Calculations on monoclinic Sr₃La(CN₂)₂F₅ (Cm, #8) with DFT (r2SCAN) yield an elastic constant C11 of 131 GPa, an elastic constant C12 of 52.9 GPa, an elastic constant C13 of 49.7 GPa, an elastic constant C22 of 140 GPa, an elastic constant C23 of 74.6 GPa and an elastic constant C33 of 124 GPa.
With r2SCAN+rVV10, we obtain for tetragonal Sc₅GeBi₄ (I4/m, #87) a position of the reflectivity dip of 740 nm and a reflectivity at the dip wavelength of 41 %.
With r2SCAN+rVV10, we obtain for triclinic C₁₁H₁₆N₂O₅S (P-1, #2) a volume of 9.0 Å^3/atom.
With DFT (r2SCAN), we obtain for the 193Ir Mössbauer spectrum of VMnCoIr (Pmmm) an Ir Mössbauer isomer shift with respect to iridium metal of 1.51 mm/s.